Computed values

PBE predicts that Li4GeS2O2 (Cmcm) has a density ρ of 2.535 g/cm^3, a mean distance to the closest neighbouring atom of 2.023 angstrom, a cell length a of 9.653 angstrom, a length of lattice vector b of 8.310 angstrom, a c lattice constant of 6.417 angstrom and a mean O–neighbor distance (5 nearest neighbors) of 2.033 angstrom.
PBE gives orthorhombic Si$_2$GeN$_4$ (Imma) a density ρ of 4.856 g/cm^3, a mean distance to the closest neighbouring atom of 1.838 angstrom, a cell length a of 5.623 angstrom, a length of lattice vector b of 5.643 angstrom, a c lattice constant of 7.967 angstrom and a mean Ge–neighbor distance (4 nearest neighbors) of 1.973 angstrom.
r2SCAN gives A15 niobium-tin (Pm$\bar{3}$n) a density ρ of 8.857 g/cm^3, a mean distance to the closest neighbouring atom of 2.729 angstrom, a cell length a of 5.302 angstrom and a mean Sn–neighbor distance (12 nearest neighbors) of 2.964 angstrom. Experimentally, it has a density of 8.91 g/cm³ (x-ray lattice parameters) and a = 5.29 Å (A15, annealed at 1200 C).
PBEsol predicts that MgIn2S4 (Fd-3m) has a density ρ of 4.077 g/cm^3, a mean distance to the closest neighbouring atom of 2.508 angstrom, a cell length a of 10.76 angstrom and a mean Mg–neighbor distance (4 nearest neighbors) of 2.466 angstrom. As measured, it has a density of 4.132 g/cm³ (spinel, X-ray density) and a = 10.719 Å (spinel).
PBE gives monoclinic AuCu$_2$AsSeS$_3$ (Cm) a density ρ of 5.683 g/cm^3, a mean distance to the closest neighbouring atom of 2.342 angstrom, a cell length a of 7.903 angstrom, a length of lattice vector b of 7.841 angstrom, a c lattice constant of 5.415 angstrom and a β (conventional cell) of 90.52 degrees.
PBE gives orthorhombic In$_2$AlN$_3$ (Cmc2$_1$) a density ρ of 5.893 g/cm^3, a mean distance to the closest neighbouring atom of 2.039 angstrom, a cell length a of 3.405 angstrom, a length of lattice vector b of 17.92 angstrom, a c lattice constant of 5.516 angstrom and a mean Al–neighbor distance (4 nearest neighbors) of 1.943 angstrom.
PBE+D3(BJ) predicts that monoclinic H$_8$AsPF$_2$ (Cm) has a density ρ of 0.874 g/cm^3, a mean distance to the closest neighbouring atom of 1.305 angstrom, a cell length a of 21.75 angstrom, a length of lattice vector b of 5.846 angstrom, a c lattice constant of 10.32 angstrom and a β (conventional cell) of 118.3 degrees.
PBE gives orthorhombic In$_2$Ga$_2$SbP$_3$ (Cmm2) a density ρ of 4.699 g/cm^3, a mean distance to the closest neighbouring atom of 2.502 angstrom, a cell length a of 8.287 angstrom, a length of lattice vector b of 8.370 angstrom, a c lattice constant of 5.948 angstrom and a mean In–neighbor distance (4 nearest neighbors) of 2.632 angstrom.
PBEsol gives tetragonal HfScN$_2$ (P4/mmm) a density ρ of 9.312 g/cm^3, a mean distance to the closest neighbouring atom of 2.234 angstrom, a mean Hf–neighbor distance (6 nearest neighbors) of 2.238 angstrom and a mean Sc–neighbor distance (6 nearest neighbors) of 2.238 angstrom.
r2SCAN gives triclinic RbAgIn$_2$Br$_8$ (P$\bar{1}$) a density ρ of 4.647 g/cm^3, a mean distance to the closest neighbouring atom of 2.720 angstrom, a cell length a of 6.895 angstrom, a length of lattice vector b of 7.407 angstrom, a c lattice constant of 7.634 angstrom and a mean Rb–neighbor distance (6 nearest neighbors) of 3.483 angstrom.
PBE gives CoCrFeO4 (Imma) (remark: not the ground state) a density ρ of 5.437 g/cm^3, a mean distance to the closest neighbouring atom of 1.956 angstrom, a cell length a of 5.734 angstrom, a length of lattice vector b of 5.912 angstrom, a c lattice constant of 8.317 angstrom and a mean Fe–neighbor distance (6 nearest neighbors) of 1.961 angstrom.
r2SCAN gives monoclinic PdRuIrNiSi$_8$ (P2/m) a density ρ of 6.410 g/cm^3, a mean distance to the closest neighbouring atom of 2.389 angstrom, a cell length a of 6.912 angstrom, a length of lattice vector b of 3.912 angstrom, a c lattice constant of 7.006 angstrom and a β (conventional cell) of 110.9 degrees.
PBEsol predicts that tetragonal GeHfSn$_2$O$_8$ (P$\bar{4}$m2) has a density ρ of 3.172 g/cm^3, a mean distance to the closest neighbouring atom of 1.840 angstrom, a cell length a of 6.105 angstrom, a c lattice constant of 8.659 angstrom, a mean Hf–neighbor distance (4 nearest neighbors) of 1.915 angstrom and a mean Sn–neighbor distance (4 nearest neighbors) of 1.921 angstrom.
PBEsol gives monoclinic SnSi$_3$O$_8$ (P2) a density ρ of 5.254 g/cm^3, a mean distance to the closest neighbouring atom of 1.785 angstrom, a cell length a of 4.271 angstrom, a length of lattice vector b of 5.213 angstrom, a c lattice constant of 4.701 angstrom and a β (conventional cell) of 92.12 degrees.
PBE gives monoclinic GeCSi$_{14}$ (Pm) a density ρ of 2.584 g/cm^3, a mean distance to the closest neighbouring atom of 2.263 angstrom, a cell length a of 7.584 angstrom, a length of lattice vector b of 3.788 angstrom, a c lattice constant of 11.34 angstrom and a β (conventional cell) of 109.5 degrees.
PBE gives orthorhombic Al$_2$InN$_3$ (Cmc2$_1$) a density ρ of 4.796 g/cm^3, a mean distance to the closest neighbouring atom of 1.951 angstrom, a cell length a of 9.834 angstrom, a length of lattice vector b of 5.655 angstrom, a c lattice constant of 5.249 angstrom and a mean In–neighbor distance (4 nearest neighbors) of 2.188 angstrom.